Simulation summary

HSE06 on r²SCAN geometries predicts that As-site P in the core of the 90° As-core Shockley partial in gallium arsenide GaAs (F-43m) (Burgers vector 1/6⟨112⟩, line along ⟨110⟩, glide plane (111), core structure: glide set, with the double-period reconstruction, one defect per 16.0 Å of line) (remark: not checked against measurements) has an equilibrium charge state q at the dislocation core for EF = E_VBM + Eg/2 of 0.00 e, a most stable charge state in the bulk with the Fermi level at mid-gap of 0.00 e and a (0/-3) transition level above the bulk valence band maximum for the defect at the dislocation core of 0.96 eV. HSE06 gives nickel substituting for titanium (Ni_Ti) in rutile TiO2 (P4_2/mnm) (charge +1, spin 1/2, about C1 symmetry, nucleus: Ti with 6 O at 1.80 to 2.19 Å, 2.19 Å from the atom with the most spin) (remark: this charge is never the stable one; the ground state is unsure) an atomic spin population (Voronoi partitioning) of -0.014 electrons, a s-projected spin magnetization within the atom's PAW sphere of -0.001 electrons, a net p-electron spin within the atom's projector augmented-wave sphere of -0.003 electrons and an integrated d spin density inside the atomic PAW sphere of -0.012 electrons.